Formula, Symmetry, System, Theory, Result
PdSe, P4_2/m, "neutral Se vacancy defect, Se-rich", r2SCAN, ΔEf without atomic relaxation 3.11 eV; change in total magnetization 0.0 μB
LaOS, Cmce, "neutral O vacancy defect, O-rich", r2SCAN, ΔEf without atomic relaxation 7.01 eV; change in total magnetization 0.0 μB
Pd8Al21, I41/a, "neutral Al vacancy, site 16f at 0.07 0.16 0.35, Al-rich", r2SCAN, ΔEf without atomic relaxation 0.63 eV; change in total magnetization 0.0 μB
Ta3Al2C, P4132, "neutral Ta vacancy, Ta-rich", r2SCAN, ΔEf without atomic relaxation 4.03 eV; change in total magnetization 0.0 μB
Sc6Ru7Ga16, Fm-3m, "neutral Ru vacancy defect, site 4a at 0 0 0, Ru-rich", r2SCAN, ΔEf without atomic relaxation 0.86 eV; change in total magnetization 0.0 μB
Sr2FeCrAsO3, P4/nmm, "neutral Sr vacancy, site 2c at 0.25 0.25 0.2, Sr-rich", r2SCAN, ΔEf without atomic relaxation 5.31 eV; change in total magnetization 0.1 μB
V2P, Pnma, "neutral V vacancy, site 4c at 0.14 0.25 0.56, V-rich", r2SCAN, ΔEf without atomic relaxation 1.68 eV; change in total magnetization 0.0 μB
HfNiSi, Pnma, "neutral Ni vacancy defect, Ni-rich", r2SCAN, ΔEf without atomic relaxation 2.50 eV; change in total magnetization 0.0 μB
Sc2RuAl3, P63/mmc, "neutral Sc vacancy, Sc-rich", r2SCAN, ΔEf without atomic relaxation 3.30 eV; change in total magnetization -2.1 μB
monoclinic BaIrO3, C2/m, "neutral O vacancy, site 8j at 0.11 0.26 0.58, O-rich", r2SCAN, ΔEf without atomic relaxation 3.25 eV; change in total magnetization 0.2 μB
SrIn2, P63/mmc, "neutral In vacancy, In-rich", r2SCAN, ΔEf without atomic relaxation 2.05 eV
BaSi2O5, C2/c, "neutral Ba vacancy, site 8f at 0.16 0.45 0.44, Ba-rich", r2SCAN, ΔEf without atomic relaxation 12.45 eV; change in total magnetization 2 μB
LiSmCu2P2, P-3m1, "neutral Li vacancy defect, Li-rich", r2SCAN, ΔEf without atomic relaxation 1.19 eV; change in the non-4f part of the net moment 0.0 μB
TlEuS2, R-3m, "neutral S vacancy, S-rich", r²SCAN+rVV10, ΔEf without atomic relaxation 1.63 eV; change in total magnetization 0.4 μB
Sr2BN2F, Pnma, "neutral Sr vacancy defect, site 4c at 0.18 0.25 0.52, Sr-rich", r2SCAN, ΔEf without atomic relaxation 8.04 eV
BaAl(BO3)F2, P-62c, "neutral O vacancy defect, O-rich", r2SCAN, ΔEf without atomic relaxation 7.09 eV; change in total magnetization 0.0 μB